{"formula": "Mg₅ZnIn₂", "sg": "C2/m", "case": "Zn_Mg× (next to 8 Mg and 4 Zn), 32-atom cell, from the pure elements", "xc": "GGA-PBEsol", "formation enthalpy [eV]": -0.05}
{"formula": "SnMoTe₄", "sg": "P6̄m2", "case": "V_Sn×, 24-atom cell, from the pure elements", "xc": "rVV10", "remark": "doubtful", "formation enthalpy [eV]": 0.28}
{"formula": "Pt3Pd3Zn", "sg": "P63/m", "case": "neutral O interstitial, 28-atom cell, from the pure elements", "xc": "HSE", "remark": "doubtful: it includes the strain energy of another functional's geometry", "formation enthalpy [eV]": 1.28}
{"formula": "NaAg₃HfS₄", "sg": "P4̄3m", "case": "V_Ag×, 36-atom cell, from the pure elements", "xc": "GGA-PBEsol", "formation enthalpy [eV]": 1.18}
{"formula": "Mg₆ZnAl", "sg": "C2/m", "case": "Mg_Al×, 32-atom cell, from the pure elements", "xc": "PET-MAD-S 1.6 (machine-learned potential)", "formation enthalpy [eV]": 0.02}
{"formula": "Ru2PtAl3", "sg": "Cmmm", "case": "neutral Al vacancy (14-fold site), 24-atom cell, from the pure elements", "xc": "HSE", "remark": "doubtful: it includes the strain energy of another functional's geometry", "formation enthalpy [eV]": 5.42}
{"formula": "In₃Sn", "sg": "P4/mmm", "case": "V_Sn×, 32-atom cell, In-rich", "xc": "PET-MAD-S 1.6 (machine-learned potential)", "formation enthalpy [eV]": 0.15}
{"formula": "Sc10In3Sb3", "sg": "P-62m", "case": "neutral In vacancy, 32-atom cell, from the pure elements", "xc": "r²SCAN", "formation enthalpy [eV]": 2.77}
{"formula": "La₂Pd₄Ge₃As", "sg": "P4mm", "case": "As_Ge× (site 3 of 3), 30-atom cell, from the pure elements", "xc": "GGA-PBEsol", "formation enthalpy [eV]": -0.09}
{"formula": "K2SrThSe4", "sg": "P2/m", "case": "neutral Se vacancy (next to 3 K, 1 Sr and 2 Th), 32-atom cell, from the pure elements", "xc": "r²SCAN", "formation enthalpy [eV]": 5.13}
{"formula": "Ga₃Al₄P₇", "sg": "R3", "case": "P_Ga×, 28-atom cell, from the pure elements", "xc": "HSE", "formation enthalpy [eV]": 3.21}
{"formula": "LaIrIn₄", "sg": "Pmma", "case": "V_La×, 24-atom cell, from the pure elements", "xc": "r²SCAN+SOC", "remark": "doubtful: it includes the strain energy of another functional's geometry", "formation enthalpy [eV]": 2.70}
{"formula": "ZrRuSi", "sg": "Cc", "case": "Ru_Zr× (11-fold site), 36-atom cell, from the pure elements", "xc": "PET-OMat-S (machine-learned potential)", "formation enthalpy [eV]": 2.22}
{"formula": "RaMn₂O₃", "sg": "C2/m", "case": "Oᵢ×, 36-atom cell, from the pure elements", "xc": "vdW-DF2", "remark": "doubtful: it includes the strain energy of another functional's geometry", "formation enthalpy [eV]": -2.15}
{"formula": "AlBN₂", "sg": "P4̄m2", "case": "Bᵢ×, 32-atom cell, from the pure elements", "xc": "MACE-MPA-0 (machine-learned potential)", "formation enthalpy [eV]": 5.46}
{"formula": "Au2AgIn2", "sg": "Pmmn", "case": "neutral In interstitial, 30-atom cell, from the pure elements", "xc": "GGA-PBEsol", "formation enthalpy [eV]": 0.52}
{"formula": "BaMg₄In₈", "sg": "C2/m", "case": "Hᵢ×, 26-atom cell, from the pure elements", "xc": "r²SCAN", "formation enthalpy [eV]": 0.27}
{"formula": "GaAl₅As₆", "sg": "Pmm2", "case": "Hᵢ×, 24-atom cell, from the pure elements", "xc": "GGA-PBEsol", "formation enthalpy [eV]": 1.56}
{"formula": "Ga₈AsSb₇", "sg": "Amm2", "case": "Asᵢ×, 32-atom cell, from the pure elements", "xc": "PBEsol+D3(BJ)", "remark": "doubtful: it includes the strain energy of another functional's geometry", "formation enthalpy [eV]": 2.30}
{"formula": "W₅Mo₃", "sg": "R32", "case": "Nᵢ×, 32-atom cell, W-rich", "xc": "HSE", "remark": "doubtful: it includes the strain energy of another functional's geometry", "formation enthalpy [eV]": 0.47}
{"formula": "Ta₄Al₃", "sg": "P6/mmm", "case": "Nᵢ×, 28-atom cell, Al-rich", "xc": "r²SCAN+SOC", "remark": "doubtful: it includes the strain energy of another functional's geometry", "formation enthalpy [eV]": -0.75}
{"formula": "Sc₁₂ZrAl₃", "sg": "P4/mmm", "case": "Alᵢ×, 32-atom cell, from the pure elements", "xc": "PET-OMat-S (machine-learned potential)", "formation enthalpy [eV]": 1.59}
{"formula": "LaPt₄Zn₆", "sg": "P6̄m2", "case": "V_Zn× (12-fold site), 33-atom cell, from the pure elements", "xc": "r²SCAN", "remark": "doubtful", "formation enthalpy [eV]": 1.61}
{"formula": "InGa3Al4As8", "sg": "Pm", "case": "neutral As-on-Ga antisite (site 1 of 3), 32-atom cell, from the pure elements", "xc": "DFT-LDA", "remark": "doubtful: it includes the strain energy of another functional's geometry", "formation enthalpy [eV]": 1.71}
{"formula": "Y₃ScIn₄", "sg": "P4/mmm", "case": "In_Y× (8-fold site), 32-atom cell, from the pure elements", "xc": "r²SCAN", "formation enthalpy [eV]": 1.21}
{"formula": "LaGaSe₂", "sg": "C2", "case": "V_La×, 32-atom cell, from the pure elements", "xc": "GGA-PBEsol", "formation enthalpy [eV]": 5.66}
{"formula": "Li₃ClI₂", "sg": "Imm2", "case": "V_I×, 30-atom cell, from the pure elements", "xc": "PET-OMat-S (machine-learned potential)", "formation enthalpy [eV]": 3.19}
{"formula": "MgCd3SeTe3", "sg": "R3m", "case": "neutral Se-on-Te antisite (site 1 of 3), 32-atom cell, from the pure elements", "xc": "LAK", "remark": "doubtful: it includes the strain energy of another functional's geometry", "formation enthalpy [eV]": -0.72}
{"formula": "RbAmCO₅", "sg": "P6₃/mmc", "case": "V_O× (4-fold site), 48-atom cell, from the pure elements", "xc": "GGA-PBEsol", "formation enthalpy [eV]": 3.05}
{"formula": "MgY5Sc4", "sg": "P4/mmm", "case": "neutral Mg interstitial, 40-atom cell, from the pure elements", "xc": "BEEF-vdW", "remark": "doubtful: it includes the strain energy of another functional's geometry", "formation enthalpy [eV]": 1.95}
{"formula": "PtAu₂Zn", "sg": "P4/mmm", "case": "V_Au×, 32-atom cell, from the pure elements", "xc": "r²SCAN", "formation enthalpy [eV]": 0.77}
{"formula": "InGa₂N₂As", "sg": "P3m1", "case": "V_Ga× (next to 1 N), 24-atom cell, from the pure elements", "xc": "rMS-RPBEl", "formation enthalpy [eV]": 1.43}